Computed values

DFT-PBEsol gives a neutral Ti vacancy (V_Ti) in LaTi2Ir2 (#139) (25-atom cell, from the pure elements) a defect formation energy of 3.09 eV.
mBEEF predicts that the Y3AsS2 (100) surface (#71) (5.9 Å film) has a D(E) averaged from about 0.2 eV below to about 0.2 eV above EF of 0.386 states/eV per atom.
rev-vdW-DF2 gives Sb replacing Te (Sb_Te) (site 1 of 2) in Hf4SnSe8Te2 (#156) (1 in 6) (remark: doubtful: it includes the strain energy of another functional's geometry) an energy of substitution of 1.41 eV.
DFT-PBEsol gives Mn replacing Al (Mn_Al) in fluorite-type platinum dialuminide (1 in 16) an energy of substitution of 1.62 eV.
PET-OMAD-S (machine-learned potential) predicts that AgCuZnGeTe4 (#82) has an elastic stiffness constant C44 of 26.01 GPa and a polycrystalline Poisson's ratio ν (Hill average) of 0.341.
r²SCAN+rVV10 gives the Mo2AsS2 (010) surface (#11) (6.3 Å film) a workfunction of 4.92 eV.
DFT-PBEsol gives Al replacing Ni (Al_Ni) (site 1 of 2) in Ni3GeS4 (#121) (1 in 12) an energy of substitution of -0.89 eV.
DFT-PBEsol gives the (111) surface of Ti2Co6B (Fm-3m) (16.7 Å film) a total magnetic moment per atom of 0.14 μB per atom.
DFT-r2SCAN predicts that ScAlGa2Nb4O16 (#1) has a volume of 10.8 Å3/atom.
DFT-r2SCAN gives RbCdInCl6 (P312) an average electron effective mass of 0.67 mₑ.
HSEsol predicts that La2PAs (R-3m) has a calculated band-gap energy of 0.00 eV.
DFT-PBEsol gives W4Ta3Mo9 (#221) an enthalpy of formation of -0.11 eV atom⁻¹.
DFT-r2SCAN gives Ca replacing Sr (Ca_Sr) in Sr2Pd4In3Ga (#115) (1 in 8) an energy of substitution of 0.19 eV.
rev-vdW-DF2 gives the TaNb2Al (110) surface (#123) (11.9 Å film) a D(E) averaged from about 0.2 eV below to about 0.2 eV above EF of 0.952 states/eV per atom.
DFT (LDA) predicts that P replacing Sb (P_Sb) in stephanite (Ag5SbS4) (1 in 4) has a calculated largest gap near EF of 0.501 eV and a calculated energy gap between occupied and unoccupied states of 0.501 eV. Experiment gives undoped Ag5SbS4 (stephanite, Cmc21) a band gap of 1.6 eV.
rVV10 predicts that a sheet of Pt2S3Se (Cm) (1 layer) has a calculated band-gap energy of 1.49 eV.
r²SCAN+rVV10 gives the (110) surface of Zr2Zn3 (Fdd2) (7.7 Å film) a workfunction of 3.36 eV.
PET-OMat-S (machine-learned potential) gives Cu5Pt3Ni6 (#8) a modulus of rigidity (Hill average) of 67.70 GPa, a Young's modulus (Voigt–Reuss–Hill average) of 181.0 GPa, a Γ-point frequency of the computational cell's topmost phonon branch of 272.1 1/cm, a polycrystalline Poisson's ratio ν (Hill average) of 0.337, a polycrystalline longitudinal sound velocity of 4.772 km s⁻¹ and a vt (polycrystal) of 2.365 km s⁻¹.
DFT-r2SCAN predicts that PbCd3SSe3 (Pmm2) has an enthalpy of formation of -0.65 eV atom⁻¹.
DFT-HSE06 predicts that MgPb6S7 (#12) has a calculated band-gap energy of 1.26 eV.
HISS gives potassium hexafluoropalladate(IV) (K2PdF6) (#164) a calculated largest gap near EF of 5.465 eV and a calculated energy gap between occupied and unoccupied states of 5.465 eV.
DFT-r2SCAN gives LaLuW3O12 (#9) a D_calc of 7.307 g/cm^3, an average nearest-neighbor distance ⟨dNN⟩ of 1.868 Å, a length of lattice vector a of 7.735 Å, a b lattice parameter of 11.55 Å, a cell parameter along the c axis of 11.41 Å and a conventional unit cell angle β of 109.5 deg.
r²SCAN+D3(BJ) gives O replacing N (O_N) in Zn4P6N12Se (#217) (1 in 24) a calculated largest gap near EF of 4.575 eV and a calculated energy gap between occupied and unoccupied states of 0.000 eV.
DD-PBE0 gives As replacing P (As_P) in Cd3PI3 (#6) (1 in 4) a calculated largest gap near EF of 2.397 eV and a calculated energy gap between occupied and unoccupied states of 2.397 eV.